First-principles data

- cyclic C(CH2CH3)CH2CH2CHCH adsorbed on the Rh(211) surface: rev-vdW-DF2 d(H_ads–Rh_surf), shortest 1.96 Å, d(C_ads–Rh_surf), shortest 2.10 Å, longest intra-adsorbate C-C bond length 1.55 Å